Formula, Space group, System, Functional, Energy of cleavage [J m⁻²]
I3Sc, R-3, "two-dimensional crystal, 4 layers", MACE-MPA-0+D3(BJ) (machine-learned potential), 0.25
GaInSe3, P21/m, "two-dimensional crystal, 3 layers", PET-OMAD-S+D3(BJ) (machine-learned potential), 0.18